formula	space group	method	mean atomic volume [A^3/atom]
MnNbP	P2₁/m	r2SCAN meta-GGA	14
CrSi₂V₅	P-4m2	r2SCAN meta-GGA	13
CePuO4	R-3m	r2SCAN meta-GGA	13
C₁₈H₃₈FeN₁₄Ni	P-1	r2SCAN+rVV10	8